DFT results

r2SCAN+rVV10 gives bis(diethylamino)silane adsorbed on a full inhibitor layer of butanethiol (bound by BuSH → C4H9S* + ½ H2; 6.1 per nm²), less one molecule per cell, on clean (110) facet of W (cell footprint 1.48 nm²) (remark: the reference layer relaxed to a lower form) a shortest H···H distance between the molecule and an inhibitor of 2.26 Å, a precursor Si height above the top non-hydrogen atom of the undisturbed layer of 1.7 Å and a total Bader charge of the adsorbed molecule of 0.01 e. r2SCAN+rVV10 gives (benzene)(1,3-cyclohexadiene)ruthenium adsorbed on a full inhibitor layer of aniline (bound by aniline → C6H6N* + ½ H2; 5.4 per nm²) on bare Cu(111) (1.48 nm² cell) a shortest H···H distance between the molecule and an inhibitor of 2.24 Å, a precursor Ru height above the top non-hydrogen atom of the undisturbed layer of 3.9 Å and a total Bader charge of the adsorbed molecule of 0.00 e.